We ran hybrid DFT (HSE06) on the (111) surface of cubic VRu<sub>3</sub> (Pm-3m) (10.8-Å-thick slab) and found that its calculated energy gap is 0.00 eV.

When tetragonal Hf<sub>5</sub>Rh<sub>4</sub>Cu (P4/mmm) is calculated with HISS, the calculated energy gap is 0.00 eV.

When the (11-20) surface of trigonal RbTlS (P3m1) (4.3-Å-thick slab) is calculated with DFT (PBEsol), the calculated energy gap is 1.85 eV.

We ran DFT (r2SCAN) on the (101) surface of rutile-type CaCl<sub>2</sub> (10.4-Å-thick slab) and found that its calculated energy gap is 5.79 eV. Experimentally, bulk CaCl2 (Pnnm) has a band gap of 10.5 eV (single crystal, XPS and quantum yield).